DFT results

r²SCAN+U predicts that strontium iron niobate (Sr2FeNbO6) (Cmmm) has an average volume per atom of 13 A^3/atom.
HSE gives Cu2HfN2 (P-3m1) an average volume per atom of 11 A^3/atom.